Task: estimate the PET-OMAD-S (machine-learned potential) result for Al8NaBa in Cmmm.
Answer: lowest optical phonon at the zone centre (negative if imaginary) 71.75 cm⁻¹

Task: estimate the CHGNet 0.3.0 (machine-learned potential) result for ordered In0.5Ga0.5Te in I4/mcm (+2.4% (001) biaxial strain).
Answer: lowest optical phonon at the zone centre (negative if imaginary) -38.62 cm⁻¹

Q: What does PET-OMat-S (machine-learned potential) give for Nb2Hf3N5 in R-3m?
A: The lowest optical phonon at the zone centre (negative if imaginary) is 79.30 cm⁻¹.

Task: estimate the GGA-PBE result for ordered Cd0.5Zn0.5O in P3m1 (+2% (0001) biaxial strain).
Answer: lowest optical phonon at the zone centre (negative if imaginary) 71.21 cm⁻¹

Task: estimate the GGA-PBEsol result for B2 ruthenium aluminide (uniaxially strained by +0.8% along [001]).
Answer: lowest optical phonon at the zone centre (negative if imaginary) 320.3 cm⁻¹

Q: What does GGA-PBE give for a two-dimensional structure of scandium(III) telluride (uniaxial strain εxx = -2%, x ∥ shortest lattice vector)?
A: The lowest optical phonon at the zone centre (negative if imaginary) is 44.11 cm⁻¹.

Task: estimate the SevenNet-l3i5 (machine-learned potential) result for ordered Mg0.4Zn0.6O in R3m.
Answer: lowest optical phonon at the zone centre (negative if imaginary) 61.02 cm⁻¹

Task: estimate the PET-OMAD-S (machine-learned potential) result for Zn2Be2STe3 in Cm.
Answer: lowest optical phonon at the zone centre (negative if imaginary) 48.98 cm⁻¹

Q: What does GGA-PBE give for TiHfSr2O6 in Pmm2?
A: The lowest optical phonon at the zone centre (negative if imaginary) is -171.1 cm⁻¹ and the mean electronic relative permittivity is 4.919.

Q: What does MACE-MPA-0 (machine-learned potential) give for ordered Hf0.2Zr0.8O2 in R-3m?
A: The lowest optical phonon at the zone centre (negative if imaginary) is 71.24 cm⁻¹.

Q: What does GFN1-xTB (tight binding) give for PbGe7 in Pmm2?
A: The lowest optical phonon at the zone centre (negative if imaginary) is 32.05 cm⁻¹.

Q: What does GGA-PBE give for Al6ZnSiN8 in Pm (-1.5% (010) biaxial strain)?
A: The lowest optical phonon at the zone centre (negative if imaginary) is 166.8 cm⁻¹ and the mean electronic relative permittivity is 4.709.

Q: What does PET-MAD-S 1.6 (machine-learned potential) give for In8P3As2Sb3 in P3m1?
A: The lowest optical phonon at the zone centre (negative if imaginary) is 20.35 cm⁻¹.

Task: estimate the SevenNet-0 (machine-learned potential) result for Sc3MnBC3 in Cm.
Answer: lowest optical phonon at the zone centre (negative if imaginary) 139.4 cm⁻¹

Task: estimate the GGA-PBEsol result for GaAl3N4 in P-43m (-2% biaxial strain in the (001) plane).
Answer: lowest optical phonon at the zone centre (negative if imaginary) 242.3 cm⁻¹ and mean electronic relative permittivity 4.867

Q: What does SevenNet-l3i5+D3(BJ) (machine-learned potential) give for Sc4GeO8 in C2/m?
A: The lowest optical phonon at the zone centre (negative if imaginary) is 94.70 cm⁻¹.